Simulation summary

[HSE06 + spin-orbit coupling] interface of GaP0.3125As0.6875 with Al0.4375Ga0.5625As0.75P0.25, (001) orientation, at the in-plane lattice constant of In0.5625Ga0.4375P: CBO (Al0.4375Ga0.5625As0.75P0.25 relative to GaP0.3125As0.6875) = 0.125 eV, VBO (GaP0.3125As0.6875 relative to Al0.4375Ga0.5625As0.75P0.25) = 0.252 eV, theoretical energy gap of GaP0.3125As0.6875 = 1.45 eV, theoretical energy gap of Al0.4375Ga0.5625As0.75P0.25 = 1.83 eV
[r²SCAN+D4] Bi4Se3S3 (R3m): bulk elastic modulus = 32 GPa
[r²SCAN+rVV10] rhombohedral Bi2Te2Se (0001) covered by rhombohedral Ca2PI (0001): work of separation = 0.152 J m-2, shortest distance across the interface = 3.97 Å, interfacial dipole = -0.102 eV
[r²SCAN] lanthanum gold zinc germanide La2AuZnGe2 (Pmm2, orthorhombic): bulk elastic modulus = 82 GPa